We ran WC on HfCoNiSi3 [R3m] (pressurized to 8 GPa) and found that its N(E) within ~0.2 eV of EF is 0.345 states/eV per atom.